| Formula | Symmetry | System | Functional | Result |
|---|---|---|---|---|
| zinc-blende CdTe | - | Ti_i center | r²SCAN+rVV10 | distance from the Ti atom to its nearest neighbour, Te (charge +3) 2.74 Å; distance from the Ti atom to its nearest neighbour, Cd (charge +2) 3.08 Å; distance from the Ti atom to its nearest neighbour, Cd (charge +1) 2.99 Å |
| Mg3CdTe4 | P-43m | interstitial Ti, an ordered alloy | DFT-HSE06 | distance from the Ti atom to its nearest neighbour, Te (charge +3) 2.69 Å; distance from the Ti atom to its nearest neighbour, Te (charge +2) 3.05 Å |